{"compound": "Ti2ZrMoSe8", "space_group": "C2/m", "method": "rVV10", "net spin moment [μB/atom]": 0.14}
{"compound": "FePd2Cu", "space_group": "P4/mmm", "system": "(110) surface, 5.8 Å film", "method": "DFT-r2SCAN", "net spin moment [μB/atom]": 0.96}